Crystal; System; Method; Remark; log10 of the probability of reaction per impinging gas molecule at 300 °C, provided the layer does not block it
the reaction Rh(EtCp)(chd)* → Rh(cyclo[CH2CHCHCHCHCH])(EtCp)* + H* on Rh(211) precovered with 1.1 (EtCp) per nm²; 1.78 nm² cell, chd: 1,3-cyclohexadiene; harmonic transition-state theory on rev-vdW-DF2; "this method missed its lab check on clean surfaces' barriers; may be too fast, as any rise to the separated fragments isn't counted"; 0.0
CH3CH(CH3)OH(a) → CH3C(CH3)OH(a) + H(a) on Ru(0001) precovered with 1.3 1,5-COD/nm²; 1.59 nm² cell, cod: 1,5-cyclooctadiene; harmonic transition-state theory on RPBE//rev-vdW-DF2; "any barrier to entering the layer is left out; may be too fast, as any rise to the separated fragments isn't counted"; -15.0
*HCOOH → *HCOO + *H on N(CH3)2*-precovered Mo(110), 4.5 N(CH3)2* nm⁻²; 1.12 nm² surface supercell; harmonic transition-state theory on rev-vdW-DF2; "this method missed its lab check on clean surfaces' barriers; the barrier may be too high, as the path starts above the reactants' lowest state; the layer rearranges into a higher form than its reference, and a lower one may exist; any barrier to entering the layer is left out"; 0.0
the reaction HCOOH* → HCOO* + H* on Ir(111) precovered with 3.1 acac per nm²; 1.61 nm² cell, acac: acetylacetonate; harmonic transition-state theory on RPBE//rev-vdW-DF2; "the layer has a lower arrangement that the search missed; counts from the reactant's rearranged layer; the top may be too high, as its layer is in a higher form than the reactant's; the search may have missed a lower arrangement of the layer; any barrier to entering the layer is left out"; -18.5
reaction Ni(tmeda)Cl2* → Ni(tmeda)Cl* + Cl* on Al/Ni-terminated NiAl(110) precovered with 6.1 Cl per nm²; 1.64 nm² cell, tmeda: tetramethylethylenediamine; harmonic transition-state theory on RPBE//rev-vdW-DF2; "the barrier may be too high, as the path starts above the reactants' lowest state; the layer rearranges into a higher form than its reference, and a lower one may exist; the search may have missed a lower arrangement of the layer; any barrier to entering the layer is left out; no saddle was found on the path; may be too fast, as any rise to the separated fragments isn't counted; may be bound too weakly, as this method favours another spin"; -16.3